Simulation summary

crystal, symmetry, case, functional, computed E_gap [eV], experiment
LuBr2Cl, P1, -, r²SCAN+rVV10, 4.6, -
In2Al2SbAs3, Cm, -, PBEsol, 0.3, -
RbBC, P63/mmc, -, HSE06, 0.6, -
hexagonal cadmium sulphide, -, +0.5% biaxial strain in the (11-20) plane, B3PW91, 2.3, "unstrained CdS (greenockite, P63mc): band gap 2.4 eV"
InB3N4, P-4m2, -, PBEsol, 1.5, -
MgAgCl3, P-31m, +2.4% biaxial strain in the (11-20) plane, r²SCAN+D4+SOC, 3.6, -
K2Ag2TiSe4, C222, -, DD-r²SCANH+SOC, 2.6, -
TlK2InCl4, P2/m, -, DD-RSH-CAM, 5.2, -
BaSrHgAs2, Cmc21, -, HSE06, 0.7, -
Zn4Se3SF4, P1, -, HSE06, 2.6, -
MgAl2GeN4, I-42m, -, LDA, 3.4, -
YTaO4 (yttrium tantalate), I41/amd, on the lattice of YVO4, DD-r²SCANH, 7.5, "YTaO4 (phase not stated): optical gap 5.1 eV (undoped, absorption and luminescence spectra)"
ordered K0.5Na0.5ZnP, P4mm, -, PBEsol, 0.7, -
CaSiSeO6, P312, on the lattice of CaGeSeO6, GW (G₀W₀@PBE), 5.0, -
Nb4Rh4Sn3Sb, P-43m, +0.5% biaxial strain in the (111) plane, LDA, 0.0, -
SbNO, Cc, "+1% biaxial strain in the (001) plane, other dimensions held", HSE06, 2.7, -
Mg4IrNiIn2, P-6m2, -, HSE12s, 0.0, -
SrYAgSSe2, Cmcm, -, HSE06, 2.4, -
ZnLaRu2Ge2, P4mm, on the lattice of MgLaRu2Ge2, r²SCAN+rVV10, 0.0, -
LiLa2AuO2Te2, P-4m2, on the lattice of LiLa2AuO2Se2, MVS, 2.1, -
LaY2NC2, P-3m1, -2% biaxial strain in the (0001) plane, HSE06, 0.0, -
D03 Cu3Al, -, -, r²SCAN+D3(BJ), 0.0, -
Au2BrI, P-421m, -0.5% uniaxial strain along [110], HSE06+D3(BJ), 2.7, -
Sr4SbPBr2, I-4m2, -, GLLB-SC, 2.9, -